DFT results

According to MS0, the (110) Ta2VFe surface (No. 225) (8.7 Å film) (remark: doubtful: it includes the strain energy of another functional's geometry) has a surface energy per unit area of 2.9 J/m^2. According to HSE03, the (100) surface of CoPd5 (Cmmm) (5.7 Å film) (remark: doubtful: it includes the strain energy of another functional's geometry) has a surface energy per unit area of 1.5 J/m^2. According to HISS, the (100) Na3CoO2 surface (No. 136) (9.3 Å film) (remark: doubtful: it includes the strain energy of another functional's geometry) has a surface energy per unit area of 0.5 J/m^2. At the MACE-MPA-0 (machine-learned potential) level, the (010) K2HgSeTe surface (No. 11) (9.1 Å film) shows a surface energy per unit area of 0.3 J/m^2.